First-principles data

At the DFT-PBE level, TaCo2Al in P4/mmm shows a magnetic moment of 0.48 Bohr magnetons per atom. When TaCo2Al (L2_1, Fm-3m) is measured, the saturation moment per atom is 0.375 μB. According to DFT-r2SCAN, Li6PdV2F18 in C2 has a magnetic moment of 0.07 Bohr magnetons per atom. At the MS2 level, Pb2Mn2PAs in Pmm2 shows a magnetic moment of 0.00 Bohr magnetons per atom. According to DFT-PBEsol, LaMn2Ag3 in P6/mmm (keeping the LaMn2Ni3 lattice) has a magnetic moment of 0.99 Bohr magnetons per atom. According to DFT (LDA), RhCo in P-6m2 has a magnetic moment of 0.91 Bohr magnetons per atom. At the DFT (LDA) level, manganese selenide (MnSe) in P63/mmc (under uniaxial strain of +1% in the [0001] direction, other dimensions fixed) shows a magnetic moment of 0.00 Bohr magnetons per atom. At the PW91 level, BaSrRu2O6 in Imm2 shows a magnetic moment of 0.36 Bohr magnetons per atom. At the PBE+U level, Fe2S3O9 in P63/m shows a magnetic moment of 0.00 Bohr magnetons per atom. According to DFT-PBEsol, Na6MnCl8 in Fm-3m (-1.5% uniaxial strain along [110]) has a magnetic moment of 0.33 Bohr magnetons per atom. According to revPBE, rhodochrosite (MnCO3) in R-3c has a magnetic moment of 0.00 Bohr magnetons per atom. According to DFT-r2SCAN, KNiTlF6 in Imma has a magnetic moment of 0.00 Bohr magnetons per atom. According to WC, ScTi2FeO6 in R3 has a magnetic moment of 0.30 Bohr magnetons per atom. At the DFT-PBE level, CoIrRu2CuAl5 in Pm shows a magnetic moment of 0.02 Bohr magnetons per atom. According to DFT-PBEsol, an ultrathin sheet of HfVTe4 has a magnetic moment of 0.24 Bohr magnetons per atom. At the DFT-r2SCAN level, FePt2Ni in P4/mmm shows a magnetic moment of 1.29 Bohr magnetons per atom. At the PBE+U level, Cs2Cu3MnO4 in Ibam shows a magnetic moment of 0.60 Bohr magnetons per atom.